Computed values

Calculations on Tl2InBr4Cl [I4mm] with r2SCAN yield an atomic volume of 36.3 Å³/atom. Calculations on Sr3PbCu2O6 [P-1] (P-1 order with 44% unlike pairs) with PBEsol yield a modulus of rigidity (Hill average) of 51.54 GPa, a Young's modulus (Voigt–Reuss–Hill average) of 133.3 GPa, a highest zone-center phonon frequency of the computed cell of 516.7 cm⁻¹, an E − E(C2 ordering) of 2.722 meV atom⁻¹, a Poisson's ratio (Voigt–Reuss–Hill average) of 0.293 and a longitudinal sound speed in the polycrystalline material of 5.131 km/s. With HSE06, we obtain for InAuPd₂ [P4/mmm] a lowest zone-center optical phonon frequency (negative if imaginary) of 97.46 cm⁻¹. Calculations on Cu₃FeHf₄ [P4/mmm] with LDA yield a magnetic moment per atom of 0.05 μ_B/atom. Calculations on Cd5BeS3Te3 [Cm] (-2.4% biaxial strain in the (001) plane) with PBEsol yield a directional harmonic mean hole mass ⟨1/mh*⟩⁻¹ of 0.260 m_e, an elastic strain energy of 7.155 meV atom⁻¹ and a mean biaxial stress (tension positive) of -1.749 GPa. Calculations on TaLi₂O₃ [C2/m] (C2/m ordered phase) with SevenNet-l3i5 (machine-learned potential) yield a ΔHf of -2.35 eV per atom. Calculations on Nb4Cu3 [P6/mmm] with r2SCAN yield a lattice parameter along the a axis of 4.943 Å, a c of 5.026 Å, a theoretical density of 8.778 g/cm³ and an avg. NN distance rNN of 2.564 Å. With r2SCAN, we obtain for Ga₄Ti₂Hf [Immm] an atomic volume of 16.4 Å³/atom.